DFT results

With r2SCAN+rVV10, we obtain for anatase TiO2 (110) (bulk I41/amd, free-standing slab, 12 cation layers) (without adsorbed species) (remark: not checked against measurements; these methods wrongly put other TiO2 phases below rutile) a ΔE vs. bulk rutile (P42/mnm) of 397.1 meV per cation and a total energy of the uncleaved crystal relative to that of bulk rutile (space group P42/mnm) of -4.3 meV per cation.